{"formula": "clean Si(001)-(2×1) surface", "case": "reaction BH3(g) → BH2* + H* (dissociative adsorption; BH2 goes to the As atom and H to the Si atom) at the two atoms of one dimer (bare Si and bare As), 2.36 nm² surface cell", "xc": "rev-vdW-DF2//r²SCAN+rVV10", "remark": "not checked against measurements", "reaction energy (from the separated reactants to the product, at the best site found) [eV]": -1.07}
{"formula": "Rh(111) with 1.0 Br per nm² on its terrace", "case": "etch step *RhBr + *Br → RhBr2(g) (the Rh is an adatom, and takes Br from the terrace), 0.99 nm² cell", "xc": "rev-vdW-DF2//r²SCAN+rVV10", "remark": "not checked against measurements; its electronic state is in doubt; r2SCAN+rVV10's magnetism here may be an artefact", "reaction energy (to the adsorbed products, before desorption) [eV]": -0.23}
{"formula": "bare (0001) face of ruthenium", "case": "reaction Ru(chd)(CO)3 → C9H7O3Ru* + H* (by C-H scission; Ru(chd)(CO)3 = tricarbonyl(1,3-cyclohexadiene)ruthenium) at a full inhibitor layer of acetic acid (bound by AcOH → C2H3O2* + ½ H2; 7.6 per nm²), less one molecule per cell,, 1.57 nm² supercell", "xc": "optB88-vdW//r²SCAN+rVV10", "remark": "not checked against measurements; a product has no bond to the surface, and might desorb", "reaction energy (from the separated reactants to the adsorbed products) [eV]": 0.36}
{"formula": "step Al(CH₃)* + H* ⟶ CH₄* + Al* on the mixed Al/Ir-terminated IrAl(110) slab", "xc": "rev-vdW-DF2", "remark": "this method puts whole depositions too far uphill", "reaction energy (each species adsorbed separately) [eV]": 0.91}
{"formula": "reaction Ir(acac)3* + O* → Ir(acac)2* + CH3C(O)2CHC(CH3)O* on Ir(111)", "case": "acac: acetylacetonate", "xc": "optB88-vdW//rev-vdW-DF2", "remark": "this method puts whole depositions too far uphill", "reaction energy (each species adsorbed separately) [eV]": -0.85}
{"formula": "methyl-terminated OSG (SiCOH) with Me/Si ≈ 0.33 (Si₃₀C₁₀O₅₅H₃₀ cell)", "case": "reaction Si-O + H2 → Si-H + H-O of one molecule with one Si-O bond, one typical bond, r = 1.61 Å, θ(Si–O–Si) = 142°, nearest neighbors of attacked Si: 4 O, of leaving O: 2 Si", "xc": "r²SCAN+rVV10", "remark": "this method missed its lab check on reaction energies; the glass is a bond-switching model", "reaction energy (from the free gas and the empty glass, negative if favourable) [eV]": 1.33}
{"formula": "CNH₂* dissociation into NH₂* and C* on W(110)", "xc": "optB88-vdW//rev-vdW-DF2", "remark": "not checked against measurements", "reaction energy (each species adsorbed separately) [eV]": -0.83}
{"formula": "reaction MoH2(EtCp)2* + O* → MoH2(cyclo[C(CHCH3)CHCHCHCH])(EtCp)* + OH* on Mo(110)", "xc": "optB88-vdW//rev-vdW-DF2", "remark": "this method puts whole depositions too far uphill", "reaction energy (each species adsorbed separately) [eV]": 0.45}
{"formula": "reaction Hdmap* → dmap* + H* on Cu(111)", "case": "Hdmap: 1-dimethylamino-2-propanol, dmap: 1-dimethylamino-2-propoxide", "xc": "rev-vdW-DF2", "remark": "not checked against measurements", "reaction energy (each species adsorbed separately) [eV]": -0.29}
{"formula": "scission of CH₂CHCH* into CHCHCH* and H* on the (100) face of the δ phase of Ni₂Si terminated by Ni (axes b < a < c)", "xc": "optB88-vdW//rev-vdW-DF2", "remark": "not checked against measurements", "reaction energy (each species adsorbed separately) [eV]": 0.14}
{"formula": "reaction Ti(CH3CH(CH3)O)4(NH)* → Ti(CH3CH(CH3)OH)(CH3CH(CH3)O)3N* on N/Ti-terminated TiN(100)", "xc": "optB88-vdW//rev-vdW-DF2", "remark": "this method puts whole depositions too far uphill", "reaction energy (each species adsorbed separately) [eV]": 1.17}
{"formula": "surface dissociation step CH₃C(CH)O* + * → CH₃CCH* + O* on Al/Co-terminated CoAl(110)", "xc": "optB88-vdW//rev-vdW-DF2", "remark": "not checked against measurements", "reaction energy (each species adsorbed separately) [eV]": -1.11}
{"formula": "reaction Al(CH3)* → Al* + CH3* on Al-terminated Al3Ta(110)", "xc": "optB88-vdW//rev-vdW-DF2", "remark": "this method puts whole depositions too far uphill", "reaction energy (each species adsorbed separately) [eV]": -0.09}
{"formula": "bond scission of adsorbed SiH₃N(CH₃)₂ that gives N(CH₃)₂* and SiH₃* on the Si-terminated (110) surface of Mo₅Si₃", "xc": "optB88-vdW//rev-vdW-DF2", "remark": "not checked against measurements", "reaction energy (each species adsorbed separately) [eV]": -0.94}
{"formula": "H-covered Ge(001)-2×1", "case": "reaction SiHSiH3(g) + H* → SiH2(SiH3)* (insertion in a surface bond) at a surface Sn atom next to Ge, 2.56 nm² cell", "xc": "r²SCAN+rVV10", "remark": "not checked against measurements; a structure isn't fully relaxed", "reaction energy (from the separated reactants to the product) [eV]": -3.21}
{"formula": "hydrogenated a-SiC containing 42 atom % H (Si₄₀C₄₄H₆₀ supercell)", "case": "reaction Si-C + H2O → Si-OH + H-C of one molecule with one Si-C bond, attack at Si in 4-fold C coordination, breaking a typical 1.88 Å bond to C, which has 2 H and 2 Si nearest neighbors and bond angles of 107°, 108° and 111° with that bond", "xc": "rev-vdW-DF2 on r²SCAN+rVV10 geometries", "remark": "the same calculation in r2SCAN+rVV10 missed its lab check on reaction energies; the glass is a bond-switching model", "reaction energy (from the free gas and the empty glass, negative if favourable) [eV]": 0.60}
{"formula": "amorphous HfO2 with 6.7 OH per nm²", "case": "reaction O-H* + Hf(NMe2)4 → O-Hf(NMe2)3* + HNMe2 (Hf(NMe2)4 = tetrakis(dimethylamido)hafnium) at a full inhibitor layer of trichloro(propyl)silane (bound by Si(nPr)Cl3 + H* → SiC3H7Cl2* + HCl; 2.5 per nm²), 1.19 nm² cell", "xc": "optB88-vdW//r²SCAN+rVV10", "remark": "not checked against measurements; a surface atom is drawn up, over an unknown barrier; one patch of a glass that a learned potential made; other bonds change too; the separated products may be too high", "reaction energy (from the separated reactants to the separated products) [eV]": -1.55}
{"formula": "amorphous SiO2 with one OH group to six Si (modelled as Si36O75H6)", "case": "reaction Si-OH + HF → Si-F + H2O of one molecule with one Si-OH bond, at one 1.61 Å bond picked as typical, with the attacked Si bonded to 4 O, and the leaving O to 1 H and 1 Si at an angle of 127° to the bond", "xc": "rev-vdW-DF2 on r²SCAN+rVV10 geometries", "remark": "the same calculation in r2SCAN+rVV10 missed its lab check on reaction energies; the glass is a bond-switching model", "reaction energy (from the free gas and the empty glass, with the by-product removed to the gas, negative if favourable) [eV]": -0.23}
{"formula": "amorphous Si₂₈B₆P₄O₇₅ (BPSG, 3 B : 2 P : 14 Si)", "case": "reaction B-O + HF → B-F + H-O of one molecule with one B-O bond, lowest value found among bonds of this type", "xc": "r²SCAN on r²SCAN+rVV10 geometries", "remark": "the same calculation in r2SCAN+rVV10 missed its lab check on reaction energies; the glass is a bond-switching model; the attacked bond doesn't fully break", "reaction energy (from the free gas and the empty glass, negative if favourable) [eV]": -1.00}
{"formula": "the reaction CH3NC(CH2)NCH3* → CH3NC(CH2)NCH2* + H* on Si-terminated MnP-type RhSi(011) (axes b < a < c)", "xc": "r²SCAN+rVV10//rev-vdW-DF2", "remark": "not checked against measurements", "reaction energy (each species adsorbed separately) [eV]": 0.41}
{"formula": "reaction Ti(CH3CH(CH3)O)2* → Ti(CH3CH(CH3)O)(CH3C(CH3)O)* + H* on Al-terminated γ-TiAl(110)", "xc": "RPBE//rev-vdW-DF2", "remark": "this method puts whole depositions too far uphill; may include the slab's own magnetism", "reaction energy (each species adsorbed separately) [eV]": 0.56}
{"formula": "the reaction CH2C* → CHC* + H* on Si-terminated NbSi2(10-12)", "xc": "r²SCAN+rVV10//rev-vdW-DF2", "remark": "not checked against measurements", "reaction energy (each species adsorbed separately) [eV]": -0.25}
{"formula": "amorphous SiO2 with 4.1 OH per nm²", "case": "reaction O-H* + AlMe3 → O-AlMe2* + CH4 (AlMe3 = trimethylaluminium), 1.45 nm² cell", "xc": "optB88-vdW//r²SCAN+rVV10", "remark": "not checked against measurements; one patch of a glass that a learned potential made; the slab has a lower form", "reaction energy (from the separated reactants to the adsorbed products) [eV]": -2.78, "reaction energy (from the separated reactants to the separated products) [eV]": -2.48, "desorption energy of the gaseous product [eV]": 0.30}
{"formula": "hydroxylated monoclinic ZrO₂(001) surface with a bridging OH density of 7.5 nm⁻²", "case": "reaction O-H* + O-Hf(NEtMe)3* → (O)2Hf(NEtMe)2* + HNEtMe (later ligand exchange; following O-H* + Hf(NEtMe)4 → O-Hf(NEtMe)3* + HNEtMe; the grafted Hf is bonded to two O and one OH of the surface), 1.07 nm² surface cell", "xc": "rev-vdW-DF2//r²SCAN+rVV10", "remark": "not checked against measurements", "reaction energy (to the separated products) [eV]": 0.29, "reaction energy (to the separated products, at the best site found) [eV]": 0.22, "reaction energy (to the adsorbed products, before desorption) [eV]": -0.88, "desorption energy of the gaseous product [eV]": 1.17}